Simulation summary

Task: estimate the r2SCAN+D3(BJ) result for C4H16Cl6N2Pt [Immm] (-0.8% uniaxial strain along [100]).
Answer: energy relative to the unstrained cell 0.051 meV/atom and uniaxial stress, positive in tension -0.161 GPa

Task: estimate the PBEsol result for Na4Cd4P2BiSb [Pm] (+2.25% shear strain between [100] and [010]).
Answer: energy relative to the unstrained cell 0.722 meV/atom and shear stress 0.421 GPa